Task: estimate the GGA-PBEsol result for Hg-site Cd (next to 1 S and 3 Te) in Hg2STe (P3m1) (1 out of 18).
Answer: unit-cell edge length a 4.379 angstrom, c 7.211 angstrom, average distance from the impurity site to the 4 nearest atoms 2.704 angstrom and per-atom volume change ΔV/V_0 -0.103 %

Q: What does GGA-PBEsol give for C substituting for N in InYAl2N4 (P-42m) (25% C)?
A: The unit-cell edge length a is 4.727 angstrom, the c is 4.902 angstrom, the average distance from the impurity site to the 4 nearest atoms is 2.127 angstrom and the per-atom volume change ΔV/V_0 is 2.889 %.

Q: What does r²SCAN give for Th-site Ba in ThAu (Cmcm) (1 out of 12)?
A: The unit-cell edge length a is 3.965 angstrom, the unit cell dimension b is 11.48 angstrom, the c is 4.688 angstrom, the average distance from the impurity site to the 7 nearest atoms is 3.332 angstrom and the per-atom volume change ΔV/V_0 is 2.309 %.

Q: What does GGA-PBEsol give for GaAl2As3 (Imm2)?
A: The unit-cell edge length a is 4.026 angstrom, the unit cell dimension b is 12.06 angstrom, the c is 5.680 angstrom, the ρ_calc is 4.195 g cm⁻³, the nearest-neighbor distance averaged over all atoms is 2.461 angstrom and the shortest nearest-neighbor distance is 2.460 angstrom.

Q: What does GGA-PBEsol give for a freestanding sheet of InGaSTe?
A: The unit-cell edge length a is 3.917 angstrom, the nearest-neighbor distance averaged over all atoms is 2.564 angstrom, the thickness between the outermost atoms is 5.120 angstrom and the average distance from S to its 3 nearest neighbors is 2.442 angstrom.

Q: What does GGA-PBEsol give for a (11-20)-oriented slab of CdZnO2 (with a thickness of about 8 Å, orientation given in the ordered crystal's own axes)?
A: The unit-cell edge length a is 5.637 angstrom, the unit cell dimension b is 5.853 angstrom, the nearest-neighbor distance averaged over all atoms is 1.983 angstrom and the thickness between the outermost atoms is 7.171 angstrom.

Q: What does GGA-PBEsol give for a (001)-oriented slab of FeCo3 (around 8 Å thick, {111} surface in the parent cubic setting)?
A: The unit-cell edge length a is 2.473 angstrom, the unit cell dimension b is 4.251 angstrom, the nearest-neighbor distance averaged over all atoms is 2.428 angstrom and the thickness between the outermost atoms is 6.055 angstrom.

Q: What does GGA-PBE give for Cd4SnSiO8 (F-43m)?
A: The unit-cell edge length a is 9.057 angstrom.